At the SG4 level, the (010) face of BeCs₂O₂ (space group C2/m) (11.7 Å thick film) shows an EA of 0.90 eV. At the HSE12s level, the (100) face of MgBa₂As₂ (space group Cmc2₁) (4.5 Å thick film) shows an EA of 1.36 eV. According to r2SCAN+D3(BJ), the (100) face of SnMg₃Se₄ (space group I4̄2m) (6.1 Å thick film) has an EA of 4.14 eV. According to PBEsol, the (101̄0) face of calcium nitride (space group R3̄c) (7.1 Å thick film) has an EA of 2.20 eV. According to TM, the (111) surface of vacancy-ordered double perovskite Rb2HfCl6 (space group Fm-3m) (17.5 Å film) has an EA of 2.67 eV. According to r²SCAN, the (112̄0) face of Cu₂CeLiP₂ (space group P3̄m1) (4.0 Å thick film) has an EA of 2.97 eV. At the HSE06 level, the (001) face of PbCaBa (space group Pnma) (9.6 Å thick film) shows an EA of 2.11 eV. According to WC, the (100) face of ordered InP₀.₂As₀.₈ (space group Imm2) (6.4 Å thick film) has an EA of 4.43 eV. At the WC level, the (110) face of chalcopyrite Ga₀.₅Al₀.₅As (space group I4̄2d) (6.0 Å thick film) shows an EA of 4.92 eV. At the HSE06+D3 level, a sheet of PtSSe (space group Cm) (1 layer) (remark: doubtful) shows an EA of 4.61 eV. At the r²SCAN level, a nanosheet of indium monotelluride shows an EA of 3.86 eV. At the HSE12s level, the (001) face of Ba₅P₄ (space group Cmce) (4.2 Å thick film) shows an EA of 1.43 eV. At the PBEsol level, the (11-20) surface of Rb2K2CdP2 (space group R-3m) (5.8 Å film) shows an EA of 1.42 eV. According to HSE06, the (010) surface of K2AuCoO4 (space group Amm2) (6.6 Å film) has an EA of 2.05 eV. At the r²SCAN level, the (010) face of Bi₂AgS₃F (space group P2₁/m) (3.9 Å thick film) shows an EA of 3.68 eV. According to r2SCAN+rVV10, a sheet of SrBiSe2F (remark: doubtful: the cell's symmetry or starting geometry may have kept it from a lower structure) has an EA of 4.38 eV.